First-principles data

With PBEsol, we obtain for rhombohedral K4HgP2 (R-3m) (ε_biax = +1% in the (11-20) plane) an energy difference ΔE with respect to the unstrained lattice of 0.821 meV atom⁻¹ and a mean biaxial stress (tension positive) of 0.393 GPa.
Calculations on trigonal Ca2PbCl6 (P-31m) (ε_biax = -1.5% in the (0001) plane) with rev-vdW-DF2 yield an energy difference ΔE with respect to the unstrained lattice of 2.189 meV atom⁻¹ and a mean biaxial stress (tension positive) of -0.758 GPa.
With PBEsol, we obtain for trigonal CrVZrN3 (P3m1) (ε_biax = +1.5% in the (0001) plane) an energy difference ΔE with respect to the unstrained lattice of 6.271 meV atom⁻¹ and a mean biaxial stress (tension positive) of 7.156 GPa.
Calculations on rhombohedral Al7PAs6 (R3m) (ε_biax = +2% in the (0001) plane) with GFN1-xTB (tight binding) yield an energy difference ΔE with respect to the unstrained lattice of 6.862 meV atom⁻¹ and a mean biaxial stress (tension positive) of 2.464 GPa.
Calculations on tetragonal Fe5Pt2PdNi2 (P4/mmm) (ε_biax = +2.4% in the (100) plane) with MACE-MPA-0 (machine-learned potential) yield an energy difference ΔE with respect to the unstrained lattice of 17.40 meV atom⁻¹ and a mean biaxial stress (tension positive) of 8.639 GPa.
With PBEsol, we obtain for cubic Au2Pb (Fd-3m) (ε_biax = -0.5% in the (001) plane) an energy difference ΔE with respect to the unstrained lattice of 0.441 meV atom⁻¹ and a mean biaxial stress (tension positive) of -0.660 GPa.
With MACE-MPA-0+D3(BJ) (machine-learned potential), we obtain for orthorhombic Ca3SiO (Imma) (uniaxial [100] strain of -1%) an energy difference ΔE with respect to the unstrained lattice of 0.751 meV atom⁻¹ and a uniaxial stress (+ tensile, − compressive) of -1.169 GPa.
With r2SCAN, we obtain for cubic PdSe2 (sheared by +1.8% between the [110] and [001] axes) an energy difference ΔE with respect to the unstrained lattice of 0.607 meV atom⁻¹ and a stress in shear of 0.527 GPa.
With GFN1-xTB (tight binding), we obtain for monoclinic Pb3CdSeTe3 (Cm) (ε_biax = +3% in the (001) plane) an energy difference ΔE with respect to the unstrained lattice of 15.15 meV atom⁻¹ and a mean biaxial stress (tension positive) of 2.760 GPa.
Calculations on hexagonal CaRh3Ge2 (P6/mmm) (uniaxially strained by -3% along [0001], zero transverse strain) with r2SCAN yield an energy difference ΔE with respect to the unstrained lattice of 16.64 meV atom⁻¹ and a uniaxial stress (+ tensile, − compressive) of -10.66 GPa.
With BLYP, we obtain for cubic ordered Sr0.75Ca0.25Se (Pm-3m) (sheared by +1.12% between the [110] and [001] axes) an energy difference ΔE with respect to the unstrained lattice of 0.277 meV atom⁻¹ and a stress in shear of 0.255 GPa.
Calculations on Ruddlesden-Popper Ba2ZrO4 (I4/mmm) (+3% shear strain between [001] and [100]) with vdW-DF2 yield an energy difference ΔE with respect to the unstrained lattice of 2.303 meV atom⁻¹ and a stress in shear of 1.367 GPa.